First-principles data

HSE06 on r2SCAN geometries run on InGaZnO₄ (amorphous, quench rate = 3 K/ps), In atom (bonded to 6 O at 2.09 to 2.32 Å), undefected host, quenched structure no. 5 (remark: such values missed their lab check, which had only other elements; a learned potential made the glass) finished: ¹¹⁵In quadrupolar coupling constant C_Q = 153 MHz